First-principles data

| crystal | space group | functional | theoretical Eg [eV] |
|---|---|---|---|
| MoNb₁₂O₃₃ | P1, triclinic | hybrid DFT (HSE06) | 3.43 |